First-principles data

Formula  Space group  Functional  me* [mₑ]
Sc2Ge2Te5  P-3m1  DFT-LDA  0.50
Ca4PSbO  I4mm  PBE+D3(BJ)  0.23